DFT results

1. Fe2Rh3Au3Al4 in I4/mmm: PBEsol atomic volume 14.1 Å^3/atom
2. ZnInAsSe in R3m, No. 160: PET-MAD-S 1.6+D3(BJ) (machine-learned potential) atomic volume 25.4 Å^3/atom